Computed values

- KAlAs₂O₇ [P1̄, #2], (1 1̄ 0) surface, top layer 2 O, then 2 O and Al, from the bulk band edges: DFT (r2SCAN) IP 7.82 eV
- Mn(H₂PO₄)₂·2H₂O [P2₁/c, #14], (1 0 0) surface, top layer a half-occupied layer of O, then H, from the bulk band edges: r2SCAN+U+rVV10 IP 7.14 eV
- La(SO4)Cl [P21/c], (100) surface, ending in O over SO, from the bulk band edges: hybrid DFT (HSE06) IP 9.41 eV
- half-Heusler ScNiSb, (1 0 0) surface, top layer a half-occupied layer of Ni, then ScSb, from the bulk band edges: DFT (r2SCAN) IP 3.80 eV
- BaZn₂V₂O₈ [P3̄, #147], (101̄0) surface, top layer a half-occupied layer of Ba, then O, from the bulk band edges: DFT (r2SCAN) IP 6.73 eV
- Sr₅As₃H [P6₃/mcm, #193], (101̄0) surface, top layer As, then Sr, from the bulk band edges: hybrid DFT (HSE06) IP 4.02 eV
- Sr₃Ga₄O₉ [P1̄, #2], (0 0 1) surface, top layer GaO, then O, from the bulk band edges: DFT (r2SCAN) IP 6.27 eV
- Al2AsP [P-4m2], (001) surface, ending in half a plane of Al over As, from the bulk band edges: DFT (r2SCAN) IP 5.53 eV
- Ca2NbMoO6 [C2/m], (100) surface, ending in 2 O over NbMo, from the bulk band edges: hybrid DFT (HSE06) IP 4.37 eV
- Ag2In2Te3S [C2], (001) surface, ending in half a plane of Te over Ag, from the bulk band edges: hybrid DFT (HSE06) IP 5.80 eV
- Ba₃Cu₂O₅ [Immm, #71], (1 1 2) surface, top layer BaO, then Cu, from the bulk band edges: DFT (r2SCAN) IP 3.12 eV
- NaMn(CN)₃ [R3̄, #148], (112̄0) surface, top layer N (out of CN₂), then C, N, CN (out of CN₂), C, Na₂Mn₂, C and CN₂, from the bulk band edges: hybrid DFT (HSE06) IP 6.55 eV